| Compound | Symmetry | Case | Method | n-type Seebeck coefficient S (10¹⁹ cm⁻³, 300 K, DOS-proportional scattering) [μV/K] | Thermopower at 300 K for 10¹⁹ cm⁻³ hole doping with a scattering rate proportional to the density of states [μV/K] |
|---|---|---|---|---|---|
| Ag2SrGeS4 | No. 121 | temperature: 300, bands: hse06, doping: 19 | Boltzmann transport with scattering in proportion to the density of states (r2SCAN's bands fitted to HSE06's, with spin-orbit coupling) | -94 | 168 |